Calculated properties

formula & symmetry & case & method & remark & result \\
\hline
Pb$_4$Zn$_2$Se$_3$Te$_3$ & C2/m, #12 & at p = 6 GPa & r²SCAN & - & a-axis lattice constant 18.13 Å; lattice parameter b 4.134 Å; c-axis lattice parameter 8.448 Å; density 8.469 g/cm3; average nearest-neighbor distance 2.831 Å; shortest Pb nearest-neighbour distance 2.908 Å \\
GaInPAs & P2221 & - & GGA-PBEsol & - & average volume per atom 23.9 Å³ per atom \\
ZrTi$_6$C$_2$N$_5$ & Cm, #8 & - & DFT-LDA & doubtful: it includes the strain energy of another functional's geometry & ΔE$_f$ -2.00 eV/atom \\
Co$_2$PdNi$_3$ & P2/m, #10 & - & EAM (force field) & - & wavenumber of the lowest-lying optical phonon at the Brillouin zone centre (negative if imaginary) 89.28 1/cm \\